Simulation summary

We ran MACE-MPA-0 (machine-learned potential) on the neutral C self-interstitial in Ti4CN3 in P4/mmm (32-atom simulation cell, with respect to the elemental phases) and found that its defect formation enthalpy ΔHf is 4.96 eV.